Computed values

| compound | case | theory | remark | result |
|---|---|---|---|---|
| the reaction cyclo[CCH2CH2CHCHCH2CH2CH]* → cyclo[CCH2CH2CHCHCHCH2CH]* + H* on Al-terminated θ-CuAl2(001) | - | optB88-vdW//rev-vdW-DF2 | not checked against measurements | energy of reaction with all species adsorbed separately 0.20 eV |
| CCC* → C2* + C* on Ir(111) | - | RPBE//rev-vdW-DF2 | not checked against measurements | energy of reaction with all species adsorbed separately -0.40 eV |
| surface dissociation Al(CH$_{2}$CHCH$_{2}$)(N(CH$_{3}$)$_{2}$)* → Al(CH$_{2}$CHCH$_{2}$)* + N(CH$_{3}$)$_{2}$* on RhAl(110) with Al/Rh termination | - | optB88-vdW//rev-vdW-DF2 | this method puts whole depositions too far uphill | energy of reaction with all species adsorbed separately 0.70 eV |
| SiH$_{2}$OC(CH$_{3}$)(CHC(CH$_{3}$)(O))(a) → SiHOC(CH$_{3}$)(CHC(CH$_{3}$)(O))(a) + H(a) on nickel(111) | - | r²SCAN+rVV10//rev-vdW-DF2 | not checked against measurements | energy of reaction with all species adsorbed separately -0.38 eV |
| reaction CCCCC* → CCCC* + C* on Si-terminated C54-TiSi$_{2}$(111) | - | r²SCAN+rVV10//rev-vdW-DF2 | not checked against measurements; the surface itself rearranges | energy of reaction with all species adsorbed separately 0.53 eV |
| hydroxylated m-ZrO$_{2}$($\bar{1}$11) with 4.5 bridging OH/nm² | reaction O-H* + Ru(PhEt)(Et-chd) → O-Ru(PhEt)(Et-chd·H)* (Ru(PhEt)(Et-chd) = (1-ethyl-1,4-cyclohexadiene)(ethylbenzene)ruthenium), A = 1.33 nm² per cell | HSE06-D3(BJ)//r²SCAN+rVV10 | not checked against measurements | ΔE$_{r}$ for forming the adsorbed products from the non-interacting reactants -0.40 eV |
| the reaction OSiO* → SiO* + O* on Al/Sc-terminated Al3Sc(111) | - | rev-vdW-DF2 | not checked against measurements | energy of reaction with all species adsorbed separately -0.21 eV |
| α-cristobalite SiO$_{2}$(101) with 4.9 Q3 silanols (single Si-OH) per nm² | reaction O-Hf(NEt2)3* → O-Hf(NEt2)(NEtCHMe)* + HNEt2 (hydrogen transfer between ligands; following O-H* + Hf(NEt2)4 → O-Hf(NEt2)3* + HNEt2; the grafted Hf is bonded to one O and one OH of the surface), A = 1.63 nm² per surface cell | HSE06-D3(BJ)//r²SCAN+rVV10 | not checked against measurements | reaction energy to infinitely separated products (best site among those sampled) 2.25 eV |
| Si(100)-(2×1):Br with one Br on each dimer atom | etch step (*Si)2SiBr2 + Br(g) → (*Si)SiBr3 + *Si• (Br• breaking the Si-Si back bond; once the site has reacted with 1 Br2), surface area of 1.18 nm² per cell | HSE06-D3(BJ)//r²SCAN+rVV10 | not checked against measurements; includes the strain of a crowded layer; one ligand starts as a bridge to another atom; other bonds change too; without the halogen atom's spin-orbit coupling | ΔE from the separated reactants to the product -0.64 eV |
| a-Si$_{3}$N$_{4}$ with 4.3 NH$_{2}$/nm² and 4.3 NH/nm² | reaction [CH3O3S]* + Hf(NMe2)4 → NMe2* + [CH3O3S]Hf(NMe2)3 (Hf(NMe2)4 = tetrakis(dimethylamido)hafnium) at a full inhibitor layer of methanesulfonic acid (bound by MeSO3H + NH2* → CH3SO3* + NH3; 3.4 per nm²), less one molecule per cell,, A = 1.16 nm² per cell | HSE06-D3(BJ)//r²SCAN+rVV10 | not checked against measurements; its edge-sharing tetrahedra may be unusually reactive; one patch of a glass that a learned potential made; the separated products may be too high; the slab has a lower form | net reaction energy with reactants and products at infinite separation -0.57 eV |
| clean silicon (001) surface with a 2×1 reconstruction | reaction SiH3Cl(g) → SiH2Cl* + H* (dissociative adsorption; SiH2Cl goes to the Ge atom and H to the Si atom) at neighbouring atoms of two dimers in one row (bare Si and bare Ge), A = 2.36 nm² per surface cell | RPBE//r²SCAN+rVV10 | not checked against measurements; a state with two lone dangling bonds may have a lower, spin-polarized form | ΔE$_{rxn}$ from the separated reactants to the product -0.95 eV |
| CHCHCHCCCHO* → CHCHCHCCCO* + H* on Ru(10$\bar{1}$1) | - | RPBE//rev-vdW-DF2 | not checked against measurements | energy of reaction with all species adsorbed separately 0.17 eV |
| amorphous HfO2 with 6.7 OH per nm² | reaction [C2H5O]* + HfCl4 → Cl* + [C2H5O]HfCl3 at a full inhibitor layer of ethanol (bound by EtOH + OH* → C2H5O* + H2O; 5.9 per nm²), 1.19 nm² cell | r²SCAN+rVV10 | not checked against measurements; in the adsorbed product the ligand only bridges to the surface; one patch of a glass that a learned potential made | ΔE$_{r}$ for forming the adsorbed products from the non-interacting reactants -1.24 eV |
| the reaction MoCp2Cl* → MoCp2* + Cl* on Mo(110) | - | RPBE//rev-vdW-DF2 | this method puts whole depositions too far uphill | energy of reaction with all species adsorbed separately -0.73 eV |
| the reaction AlH(N(CH3)2)* → Al(N(CH3)2)* + H* on Al-terminated Al3Ta(110) | - | r²SCAN+rVV10//rev-vdW-DF2 | this method puts whole depositions too far uphill | energy of reaction with all species adsorbed separately 0.86 eV |
| elementary step IrF* + H* → HF* + Ir* on IrSi(011) with Si termination (axis order b < a < c) | - | optB88-vdW//rev-vdW-DF2 | this method puts whole depositions too far uphill | energy of reaction with all species adsorbed separately 0.59 eV |